rhombohedral Cu<sub>5</sub>AgNi (R3m), +2% biaxial strain in (0001), no Poisson relaxation
functional: DFT (PBEsol)
electronic DOS in a window of about ±0.2 eV centered on the Fermi energy: 0.459 states/eV per atom
total energy per atom referenced to zero strain: 10.95 meV atom⁻¹
average in-plane stress (σ<sub>xx</sub> + σ<sub>yy</sub>)/2 (tensile > 0): 6.816 GPa

tetragonal Ru<sub>2</sub>CeP<sub>2</sub> (I4/mmm)
functional: r2SCAN meta-GGA
electronic DOS in a window of about ±0.2 eV centered on the Fermi energy: 0.825 states/eV per atom

tetragonal Ga<sub>2</sub>Co<sub>4</sub>TaMg (P4/mmm), +1.5% uniaxial strain parallel to [110]
functional: DFT (PBEsol)
electronic DOS in a window of about ±0.2 eV centered on the Fermi energy: 0.660 states/eV per atom
spin polarisation in the vicinity of the Fermi level: 33.01 %
max. atomic spin moment m<sub>s</sub>: 0.266 Bohr magnetons
total energy per atom referenced to zero strain: 0.717 meV atom⁻¹
applied uniaxial stress (σ > 0 for tension): 1.139 GPa

cubic CuLi<sub>7</sub> (Fm-3m)
functional: DFT (PBEsol)
electronic DOS in a window of about ±0.2 eV centered on the Fermi energy: 0.439 states/eV per atom

monoclinic InSbSe<sub>4</sub> (C2/m)
functional: r2SCAN+rVV10
electronic DOS in a window of about ±0.2 eV centered on the Fermi energy: 0.436 states/eV per atom

trigonal MoTiNbS<sub>6</sub> (P3m1), +2% biaxial strain parallel to (0001)
functional: HSE06+D3(BJ)
electronic DOS in a window of about ±0.2 eV centered on the Fermi energy: 0.274 states/eV per atom
total energy per atom referenced to zero strain: 11.87 meV atom⁻¹
average in-plane stress (σ<sub>xx</sub> + σ<sub>yy</sub>)/2 (tensile > 0): 5.205 GPa

Ta5Cr2 (R-3m)
functional: WC
electronic DOS in a window of about ±0.2 eV centered on the Fermi energy: 1.067 states/eV per atom

tetragonal In<sub>3</sub>AgAu<sub>3</sub>Sb<sub>2</sub> (I-4m2)
functional: optB88-vdW
electronic DOS in a window of about ±0.2 eV centered on the Fermi energy: 0.297 states/eV per atom

Nb5Mo3 (P4/mmm), -1.6% uniaxial strain along [001]
functional: r2SCAN meta-GGA
electronic DOS in a window of about ±0.2 eV centered on the Fermi energy: 0.806 states/eV per atom
total energy per atom referenced to zero strain: 4.232 meV atom⁻¹
applied uniaxial stress (σ > 0 for tension): -4.678 GPa

MnCo2Pt5Ni2 (P2/m)
functional: PBEsol+SOC
electronic DOS in a window of about ±0.2 eV centered on the Fermi energy: 1.123 states/eV per atom
max. atomic spin moment m<sub>s</sub>: 3.412 Bohr magnetons
largest single-atom μ<sub>orb</sub> (magnitude): 0.081 Bohr magnetons

HgPbMg2Te4 (C2/m)
functional: DFT-LDA
electronic DOS in a window of about ±0.2 eV centered on the Fermi energy: 0.231 states/eV per atom

trigonal Pd<sub>3</sub>SeS<sub>3</sub>Te<sub>2</sub> (P3m1)
functional: DFT-LDA
electronic DOS in a window of about ±0.2 eV centered on the Fermi energy: 0.480 states/eV per atom

LaAu4In3 (P4/mmm)
functional: DFT-LDA
electronic DOS in a window of about ±0.2 eV centered on the Fermi energy: 0.503 states/eV per atom

cubic Pd<sub>5</sub>Sr (F-43m)
functional: DFT (PBEsol)
electronic DOS in a window of about ±0.2 eV centered on the Fermi energy: 0.794 states/eV per atom
G<sub>Hill</sub>: 41.67 GPa
Hill Young's modulus E<sub>H</sub>: 112.8 GPa
elastic stiffness c11: 173.4 GPa
elastic stiffness c12: 106.1 GPa
elastic stiffness c44: 48.07 GPa

cubic Cu<sub>3</sub>MoS<sub>4</sub> (P-43m)
functional: DFT-LDA
electronic DOS in a window of about ±0.2 eV centered on the Fermi energy: 0.944 states/eV per atom
max. atomic spin moment m<sub>s</sub>: 0.000 Bohr magnetons

rhombohedral Mn<sub>3</sub>W<sub>4</sub> (R-3m)
functional: DFT (PBEsol)
electronic DOS in a window of about ±0.2 eV centered on the Fermi energy: 0.823 states/eV per atom
spin polarisation in the vicinity of the Fermi level: 40.58 %
G<sub>Hill</sub>: 116.2 GPa
Hill Young's modulus E<sub>H</sub>: 305.6 GPa
elastic stiffness c11: 434.9 GPa
elastic stiffness c12: 206.6 GPa

cubic CdCu<sub>7</sub> (Fm-3m), keeping the Cu<sub>7</sub>In lattice
functional: r2SCAN meta-GGA
electronic DOS in a window of about ±0.2 eV centered on the Fermi energy: 0.302 states/eV per atom

trigonal Bi<sub>2</sub>TaHf<sub>3</sub>As<sub>2</sub> (P3m1), keeping the Hf<sub>3</sub>ZrBi<sub>2</sub>As<sub>2</sub> lattice
functional: WC
electronic DOS in a window of about ±0.2 eV centered on the Fermi energy: 0.397 states/eV per atom

tetragonal V<sub>4</sub>W (I4/m)
functional: r2SCAN meta-GGA
electronic DOS in a window of about ±0.2 eV centered on the Fermi energy: 1.327 states/eV per atom

tetragonal Zn<sub>2</sub>CuV (P4/mmm)
functional: LDA (VWN)
remark: not the ground state
electronic DOS in a window of about ±0.2 eV centered on the Fermi energy: 0.995 states/eV per atom
average electron speed at the Fermi level: 2.429 10⁵ m/s
max. atomic spin moment m<sub>s</sub>: 0.000 Bohr magnetons

monoclinic Ru<sub>2</sub>Cr (C2/m), +2.4% biaxial strain in (001), no Poisson relaxation
functional: rev-vdW-DF2
electronic DOS in a window of about ±0.2 eV centered on the Fermi energy: 1.096 states/eV per atom

monoclinic GeSbTe<sub>3</sub> (P2<sub>1</sub>/m), +0.75% [010]/[100] shear strain
functional: SCAN+rVV10
remark: doubtful
electronic DOS in a window of about ±0.2 eV centered on the Fermi energy: 0.547 states/eV per atom

Au2In2Sn (P-3m1)
functional: WC+SOC
remark: doubtful: the k-mesh, or the interpolation on it, may be too coarse
electronic DOS in a window of about ±0.2 eV centered on the Fermi energy: 0.392 states/eV per atom

tetragonal PbPd<sub>7</sub>P<sub>2</sub> (I4/mmm), +2.4% biaxial strain parallel to (001)
functional: r2SCAN meta-GGA
remark: doubtful
electronic DOS in a window of about ±0.2 eV centered on the Fermi energy: 0.486 states/eV per atom